[LAK on r²SCAN geometries] melt-quenched amorphous InGaZnO₄ (quench rate 3 K/ps), O atom (bonded to 1 In, 1 Ga and 2 Zn; 3.78 Å from the defect) at interstitial H (charge +1; as a hydroxyl; nearest metals In at 2.3 Å, Zn at 2.4 Å, Zn at 2.4 Å, Ga at 2.7 Å and In at 2.8 Å) (remark: such values missed their lab check; a learned potential made the glass; includes a lasting rearrangement of the glass): quadrupole coupling C_Q of ¹⁷O = -2.51 MHz